DFT results

HISS run on orthorhombic AlRuTa (Cmcm) finished: calculated E_gap = 0.00 eV
HSE run on YRhPtAu (Pmmm) (remark: without LO-TO splitting) finished: top zone-centre optical mode = 192 1/cm
HSE run on Sr2CuGa (R3m) finished: softest optical mode frequency at q = 0 (negative if unstable) = 71.97 1/cm
r²SCAN run on Cd3PbS3Te (P3m1) finished: average volume per atom = 30.1 A^3/atom